Calculated properties

Formula	Symmetry	Theory	Result
Pb3CdSe4	#166	HSE06 with spin-orbit coupling	excess of the least direct gap over the band gap by HSE06 with spin-orbit coupling 0.00 eV; narrowing of HSE06's band gap by spin-orbit coupling 0.44 eV
thallium indium disulfide-III	-	HSE06 with spin-orbit coupling	excess of the least direct gap over the band gap by HSE06 with spin-orbit coupling 1.20 eV; narrowing of HSE06's band gap by spin-orbit coupling 0.14 eV
Cu2HgSiTe2Se2	#5	HSE06 with spin-orbit coupling	excess of the least direct gap over the band gap by HSE06 with spin-orbit coupling 0.00 eV; narrowing of HSE06's band gap by spin-orbit coupling 0.11 eV
Ga4SnSb2Te	#121	HSE06 with spin-orbit coupling	excess of the least direct gap over the band gap by HSE06 with spin-orbit coupling 0.00 eV; narrowing of HSE06's band gap by spin-orbit coupling 0.23 eV
BiScS3	#62	HSE06 with spin-orbit coupling	excess of the least direct gap over the band gap by HSE06 with spin-orbit coupling 0.07 eV; narrowing of HSE06's band gap by spin-orbit coupling 0.37 eV
Sr2HfS4	Pbam	HSE06 with spin-orbit coupling	excess of the least direct gap over the band gap by HSE06 with spin-orbit coupling 0.00 eV; narrowing of HSE06's band gap by spin-orbit coupling 0.01 eV
LaNbO3(TeO3)	#2	HSE06 with spin-orbit coupling	excess of the least direct gap over the band gap by HSE06 with spin-orbit coupling 0.04 eV; narrowing of HSE06's band gap by spin-orbit coupling 0.03 eV
CsBiSiS4	P21/c	HSE06 with spin-orbit coupling	excess of the least direct gap over the band gap by HSE06 with spin-orbit coupling 0.09 eV; narrowing of HSE06's band gap by spin-orbit coupling 0.51 eV
TlCuHfS3	#63	HSE06 with spin-orbit coupling	excess of the least direct gap over the band gap by HSE06 with spin-orbit coupling 0.02 eV; narrowing of HSE06's band gap by spin-orbit coupling 0.01 eV
Ba3ScSb3	#14	HSE06 with spin-orbit coupling	excess of the least direct gap over the band gap by HSE06 with spin-orbit coupling 0.04 eV; narrowing of HSE06's band gap by spin-orbit coupling 0.04 eV
Na2Pb2S3	#166	HSE06 with spin-orbit coupling	excess of the least direct gap over the band gap by HSE06 with spin-orbit coupling 0.00 eV
Sb2AsS2	#12	HSE06 with spin-orbit coupling	excess of the least direct gap over the band gap by HSE06 with spin-orbit coupling 0.13 eV; narrowing of HSE06's band gap by spin-orbit coupling 0.05 eV
Cd4Te2SeS	#82	HSE06 with spin-orbit coupling	excess of the least direct gap over the band gap by HSE06 with spin-orbit coupling 0.00 eV; narrowing of HSE06's band gap by spin-orbit coupling 0.18 eV
YSb3Se6	#11	HSE06 with spin-orbit coupling	excess of the least direct gap over the band gap by HSE06 with spin-orbit coupling 0.06 eV; narrowing of HSE06's band gap by spin-orbit coupling 0.07 eV
SiTeS	C2/m	HSE06 with spin-orbit coupling	excess of the least direct gap over the band gap by HSE06 with spin-orbit coupling 0.44 eV; narrowing of HSE06's band gap by spin-orbit coupling -0.01 eV
chalcopyrite silver indium selenide	#122	HSE06 with spin-orbit coupling	excess of the least direct gap over the band gap by HSE06 with spin-orbit coupling 0.00 eV; narrowing of HSE06's band gap by spin-orbit coupling 0.07 eV
Rb2AgNbSe4	#70	HSE06 with spin-orbit coupling	excess of the least direct gap over the band gap by HSE06 with spin-orbit coupling 0.04 eV; narrowing of HSE06's band gap by spin-orbit coupling 0.02 eV
CaSb2Te4	#166	HSE06 with spin-orbit coupling	excess of the least direct gap over the band gap by HSE06 with spin-orbit coupling 0.00 eV; narrowing of HSE06's band gap by spin-orbit coupling 0.36 eV
Cd2SnGeAs4	#82	HSE06 with spin-orbit coupling	excess of the least direct gap over the band gap by HSE06 with spin-orbit coupling 0.00 eV; narrowing of HSE06's band gap by spin-orbit coupling 0.08 eV
Ba6Ge2O	#14	HSE06 with spin-orbit coupling	excess of the least direct gap over the band gap by HSE06 with spin-orbit coupling 0.00 eV; narrowing of HSE06's band gap by spin-orbit coupling 0.00 eV
BaZn2As2	#164	HSE06 with spin-orbit coupling	excess of the least direct gap over the band gap by HSE06 with spin-orbit coupling 0.09 eV; narrowing of HSE06's band gap by spin-orbit coupling 0.11 eV
Sc2Te3 (scandium(III) telluride)	#70	HSE06 with spin-orbit coupling	excess of the least direct gap over the band gap by HSE06 with spin-orbit coupling 0.00 eV; narrowing of HSE06's band gap by spin-orbit coupling 0.35 eV
Ba3In2O6	#139	HSE06 with spin-orbit coupling	excess of the least direct gap over the band gap by HSE06 with spin-orbit coupling 0.71 eV; narrowing of HSE06's band gap by spin-orbit coupling 0.00 eV
GaAl4Sb5	Imm2	HSE06 with spin-orbit coupling	excess of the least direct gap over the band gap by HSE06 with spin-orbit coupling 0.25 eV; narrowing of HSE06's band gap by spin-orbit coupling 0.23 eV
Cd2Zn2TeSe3	#5	HSE06 with spin-orbit coupling	excess of the least direct gap over the band gap by HSE06 with spin-orbit coupling 0.00 eV; narrowing of HSE06's band gap by spin-orbit coupling 0.17 eV
KNa2Sb	#225	HSE06 with spin-orbit coupling	excess of the least direct gap over the band gap by HSE06 with spin-orbit coupling 0.00 eV; narrowing of HSE06's band gap by spin-orbit coupling 0.19 eV
CaAl2O4	P21/m	HSE06 with spin-orbit coupling	excess of the least direct gap over the band gap by HSE06 with spin-orbit coupling 0.00 eV; narrowing of HSE06's band gap by spin-orbit coupling 0.00 eV
BaGa2I6	#146	HSE06 with spin-orbit coupling	excess of the least direct gap over the band gap by HSE06 with spin-orbit coupling 0.09 eV; narrowing of HSE06's band gap by spin-orbit coupling 0.12 eV
Ca3SiO	Pnma	HSE06 with spin-orbit coupling	excess of the least direct gap over the band gap by HSE06 with spin-orbit coupling 0.00 eV; narrowing of HSE06's band gap by spin-orbit coupling 0.01 eV
SrAl2O4	C2	HSE06 with spin-orbit coupling	excess of the least direct gap over the band gap by HSE06 with spin-orbit coupling 0.15 eV; narrowing of HSE06's band gap by spin-orbit coupling 0.00 eV
TeSe	P3121	HSE06 with spin-orbit coupling	excess of the least direct gap over the band gap by HSE06 with spin-orbit coupling 0.02 eV; narrowing of HSE06's band gap by spin-orbit coupling 0.16 eV
Ag2SnTe2S	#36	HSE06 with spin-orbit coupling	excess of the least direct gap over the band gap by HSE06 with spin-orbit coupling 0.03 eV; narrowing of HSE06's band gap by spin-orbit coupling 0.08 eV